Calculated properties

compound, case, functional, remark, result
"amorphous mixed oxide of indium, gallium and zinc in the atomic proportions 2:1:3", "O atom (bonded to 2 In and 2 Zn; 2.82 Å from the defect) at an O vacancy holding one H (charge +1; as H on metal; the missing O was bonded to 2 In and 1 Zn; nearest metals Zn at 1.8 Å, In at 2.0 Å, In at 2.3 Å, In at 3.3 Å and Zn at 3.5 Å)", DFT (r2SCAN), such values missed their lab check; a learned potential made the glass, ¹⁷O NMR quadrupolar coupling parameter C_Q -1.96 MHz; electric-field-gradient (EFG) asymmetry η 0.50
"amorphous mixed oxide of indium, gallium and zinc in the atomic proportions 3:1:2", "O atom (bonded to 1 In, 1 Ga and 1 Zn; 3.17 Å from the defect) at interstitial H (charge -1; as H on metal; nearest metals Zn at 1.8 Å, In at 1.9 Å, In at 2.8 Å, Zn at 3.1 Å and Ga at 3.3 Å)", HSE06 on r2SCAN geometries, "such values missed their lab check; a learned potential made the glass; usually not the lowest form at this charge; the sign means little, as η is near 1", ¹⁷O NMR quadrupolar coupling parameter C_Q -5.05 MHz
amorphous indium-zinc oxide (1:3 In:Zn), "O atom (bonded to 1 In and 3 Zn at 1.90 to 2.22 Å), quenched structure 2, no defects", HSE06 on r2SCAN geometries, such values missed their lab check; a learned potential made the glass, ¹⁷O NMR quadrupolar coupling parameter C_Q 3.47 MHz
amorphous InGaZnO4 of low density (5.24 g/cm³), "O atom (bonded to 1 In, 1 Ga and 2 Zn; 1.93 Å from the defect) at an O vacancy (charge +2; the missing O was bonded to 1 Ga and 3 Zn; nearest metals Zn at 1.8 Å, Ga at 2.0 Å, Zn at 2.8 Å, Zn at 2.8 Å and In at 3.5 Å)", LAK on r2SCAN geometries, such values missed their lab check; a learned potential made the glass; includes a lasting rearrangement of the glass, ¹⁷O NMR quadrupolar coupling parameter C_Q 3.96 MHz
"amorphous mixed oxide of indium, gallium and zinc in the atomic proportions 2:1:1", "O atom (bonded to 1 Ga and 2 Zn at 1.76 to 1.93 Å), quenched structure 7, no defects", r2SCAN with semicore states, such values missed their lab check; a learned potential made the glass, ¹⁷O NMR quadrupolar coupling parameter C_Q 4.70 MHz
amorphous In-Ga-Zn oxide (In:Ga:Zn = 2:1:2), "O atom (neighbours In at 2.03 Å (which has 4 O), In at 2.12 Å (5 O), In at 2.25 Å (5 O), In at 2.30 Å (6 O); 1.85 Å from the defect) at an O vacancy (charge +2; the missing O was bonded to 2 In and 1 Zn; nearest metals In at 2.3 Å, In at 2.4 Å, Zn at 2.8 Å, In at 2.8 Å and In at 3.1 Å)", DFT (r2SCAN), such values missed their lab check; a learned potential made the glass, ¹⁷O NMR quadrupolar coupling parameter C_Q -1.62 MHz; electric-field-gradient (EFG) asymmetry η 0.48
"amorphous mixed oxide of indium, gallium and zinc in the atomic proportions 4:1:1", "O atom (bonded to 3 In and 1 Zn; 2.70 Å from the defect) at an O vacancy holding two H (charge +2; as one H on metal and a hydroxyl; the missing O was bonded to 2 In, 1 Ga and 1 Zn; nearest metals In at 1.6 Å, Ga at 2.4 Å, In at 2.5 Å, Zn at 2.8 Å and In at 3.7 Å)", LAK on r2SCAN geometries, such values missed their lab check; a learned potential made the glass, ¹⁷O NMR quadrupolar coupling parameter C_Q 3.37 MHz
"amorphous mixed oxide of indium, gallium and zinc in the atomic proportions 4:2:3", "O atom (bonded to 2 In and 1 Zn; 2.96 Å from the defect) at interstitial H (charge +1; as a hydroxyl; nearest metals In at 2.7 Å, Ga at 2.7 Å, In at 2.8 Å, In at 2.8 Å and Ga at 3.2 Å)", HSE06 on r2SCAN geometries, such values missed their lab check; a learned potential made the glass, ¹⁷O NMR quadrupolar coupling parameter C_Q 5.59 MHz
"amorphous mixed oxide of indium, gallium and zinc in the atomic proportions 3:1:1", "O atom (bonded to 2 In and 2 Ga; 2.50 Å from the defect) at an O vacancy holding one H (charge -1; as H on metal; the missing O was bonded to 3 In and 1 Ga; nearest metals Ga at 1.4 Å, In at 2.0 Å, In at 2.5 Å, In at 3.6 Å and Ga at 3.9 Å)", LAK on r2SCAN geometries, "such values missed their lab check; a learned potential made the glass; metals trap two of the electrons, and in HSE06 such forms are almost never as stable as charge +1", ¹⁷O NMR quadrupolar coupling parameter C_Q 2.29 MHz
"amorphous mixed oxide of indium, gallium and zinc in the atomic proportions 1:3:2", "O atom (bonded to 2 Ga and 1 Zn; to 1 In, 2 Ga and 1 Zn without the defect; 2.85 Å from the defect) at interstitial H (charge -1; as a hydroxyl; nearest metals Ga at 2.4 Å, Zn at 2.5 Å, In at 3.1 Å, Ga at 3.4 Å and Zn at 3.7 Å)", LAK on r2SCAN geometries, "such values missed their lab check; a learned potential made the glass; it may ionize in a larger cell; metals trap two of the electrons, and in HSE06 such forms are almost never as stable as charge +1", ¹⁷O NMR quadrupolar coupling parameter C_Q 4.20 MHz
"amorphous mixed oxide of indium, gallium and zinc in the atomic proportions 1:1:2", "O atom (bonded to 1 Ga and 2 Zn at 1.83 to 1.98 Å), quenched structure 2, no defects", DFT (r2SCAN), such values missed their lab check; a learned potential made the glass, ¹⁷O NMR quadrupolar coupling parameter C_Q 4.19 MHz; electric-field-gradient (EFG) asymmetry η 0.72
amorphous indium-gallium oxide (1:1 In:Ga), "O atom (bonded to 1 In and 3 Ga; 3.73 Å from the defect) at interstitial H (charge -1; as a hydroxyl; nearest metals Ga at 2.4 Å, Ga at 2.5 Å, Ga at 2.5 Å, Ga at 2.8 Å and In at 2.9 Å)", DFT (r2SCAN), "such values missed their lab check; a learned potential made the glass; it may ionize in a larger cell; metals trap two of the electrons, and in HSE06 such forms are almost never as stable as charge +1; includes a lasting rearrangement of the glass; the sign means little, as η is near 1", ¹⁷O NMR quadrupolar coupling parameter C_Q 2.71 MHz; electric-field-gradient (EFG) asymmetry η 0.97
amorphous indium-gallium oxide (3:1 In:Ga), "O atom (bonded to 4 In at 2.11 to 2.34 Å), quenched structure 3, no defects", r2SCAN with semicore states, such values missed their lab check; a learned potential made the glass, ¹⁷O NMR quadrupolar coupling parameter C_Q 1.49 MHz
amorphous In-Ga oxide (In:Ga = 1:2), "O atom (bonded to 1 In and 2 Ga; 2.70 Å from the defect) at interstitial H (charge -1; as a hydroxyl; nearest metals Ga at 2.4 Å, In at 2.5 Å, In at 2.8 Å, Ga at 2.9 Å and Ga at 3.0 Å)", LAK on r2SCAN geometries, "such values missed their lab check; a learned potential made the glass; it may ionize in a larger cell; metals trap two of the electrons, and in HSE06 such forms are almost never as stable as charge +1", ¹⁷O NMR quadrupolar coupling parameter C_Q 5.07 MHz
"amorphous mixed oxide of indium, gallium and zinc in the atomic proportions 2:3:1", "O atom (bonded to 1 In, 1 Ga and 1 Zn at 1.82 to 2.13 Å), quenched structure 2, no defects", HSE06 on r2SCAN geometries, such values missed their lab check; a learned potential made the glass, ¹⁷O NMR quadrupolar coupling parameter C_Q 4.10 MHz
amorphous Ga2O3, "O atom (bonded to 3 Ga; 2.43 Å from the defect) at an O vacancy holding two H (charge +2; as one H on metal and a hydroxyl; the missing O was bonded to 4 Ga; nearest metals Ga at 1.8 Å, Ga at 2.1 Å, Ga at 2.2 Å, Ga at 2.4 Å and Ga at 3.3 Å)", HSE06 on r2SCAN geometries, such values missed their lab check; a learned potential made the glass, ¹⁷O NMR quadrupolar coupling parameter C_Q 4.39 MHz
"amorphous mixed oxide of indium, gallium and zinc in the atomic proportions 5:1:3", "O atom (bonded to 1 In, 1 Ga and 2 Zn; 2.97 Å from the defect) at interstitial H (charge +1; as a hydroxyl; nearest metals Zn at 2.3 Å, Zn at 2.6 Å, In at 2.6 Å, In at 2.6 Å and Ga at 2.8 Å)", LAK on r2SCAN geometries, such values missed their lab check; a learned potential made the glass, ¹⁷O NMR quadrupolar coupling parameter C_Q -1.72 MHz
"amorphous mixed oxide of indium, gallium and zinc in the atomic proportions 5:1:6", "O atom (bonded to 1 In and 3 Zn; 2.86 Å from the defect) at interstitial H (charge -1; as a hydroxyl; nearest metals Zn at 2.3 Å, Zn at 2.3 Å, Zn at 2.5 Å, In at 2.6 Å and Ga at 2.7 Å)", HSE06 on r2SCAN geometries, "such values missed their lab check; a learned potential made the glass; it may ionize in a larger cell; metals trap two of the electrons, and in HSE06 such forms are almost never as stable as charge +1; includes a lasting rearrangement of the glass", ¹⁷O NMR quadrupolar coupling parameter C_Q -3.01 MHz
amorphous form of In2O3, "O atom (bonded to 3 In; to 4 In without the defect; 3.91 Å from the defect) at an O vacancy (charge +2; the missing O was bonded to 4 In; nearest metals In at 2.2 Å, In at 2.4 Å, In at 2.4 Å, In at 2.7 Å and In at 4.0 Å)", LAK on r2SCAN geometries, such values missed their lab check; a learned potential made the glass, ¹⁷O NMR quadrupolar coupling parameter C_Q 3.53 MHz
amorphous In-Ga-Zn oxide (In:Ga:Zn = 1:3:6), "O atom (bonded to 1 In and 3 Zn; 3.30 Å from the defect) at an O vacancy (charge 0; the missing O was bonded to 2 Ga and 1 Zn; nearest metals Ga at 1.3 Å, Ga at 1.7 Å, Zn at 2.3 Å, Ga at 3.1 Å and Zn at 3.1 Å)", DFT (r2SCAN), such values missed their lab check; a learned potential made the glass, ¹⁷O NMR quadrupolar coupling parameter C_Q 1.61 MHz; electric-field-gradient (EFG) asymmetry η 0.47
amorphous In-Ga-Zn oxide (In:Ga:Zn = 1:2:1), "O atom (bonded to 1 In and 2 Ga at 1.85 to 2.19 Å), defect-free, quenched sample 2", LAK on r2SCAN geometries, such values missed their lab check; a learned potential made the glass, ¹⁷O NMR quadrupolar coupling parameter C_Q 4.26 MHz
"amorphous mixed oxide of indium, gallium and zinc in the atomic proportions 1:1:4", "O atom (bonded to 1 Ga and 3 Zn; 2.67 Å from the defect) at an O vacancy (charge +2; the missing O was bonded to 1 In and 3 Zn; nearest metals Zn at 2.4 Å, Zn at 2.4 Å, Zn at 2.4 Å, In at 2.6 Å and Zn at 3.1 Å)", LAK on r2SCAN geometries, such values missed their lab check; a learned potential made the glass; includes a lasting rearrangement of the glass, ¹⁷O NMR quadrupolar coupling parameter C_Q 1.50 MHz
amorphous In-Zn oxide (In:Zn = 1:2), "O atom (bonded to 2 In and 2 Zn; 2.88 Å from the defect) at interstitial H (charge -1; as H on metal; nearest metals Zn at 1.6 Å, In at 2.0 Å, Zn at 2.3 Å, Zn at 2.8 Å and In at 3.3 Å)", HSE06 on r2SCAN geometries, such values missed their lab check; a learned potential made the glass; usually not the lowest form at this charge, ¹⁷O NMR quadrupolar coupling parameter C_Q 4.24 MHz
"amorphous mixed oxide of indium, gallium and zinc in the atomic proportions 2:2:1", "O atom (bonded to 3 In and 1 Zn; 2.64 Å from the defect) at interstitial H (charge -1; as H on metal; nearest metals In at 1.8 Å, In at 2.0 Å, Ga at 2.8 Å, In at 3.1 Å and Zn at 3.2 Å)", LAK on r2SCAN geometries, such values missed their lab check; a learned potential made the glass; usually not the lowest form at this charge, ¹⁷O NMR quadrupolar coupling parameter C_Q 2.27 MHz
amorphous gallium-zinc oxide (1:2 Ga:Zn), "O atom (bonded to 1 Ga and 3 Zn at 1.90 to 2.24 Å), quenched structure 2, no defects", r2SCAN with semicore states, such values missed their lab check; a learned potential made the glass, ¹⁷O NMR quadrupolar coupling parameter C_Q -2.63 MHz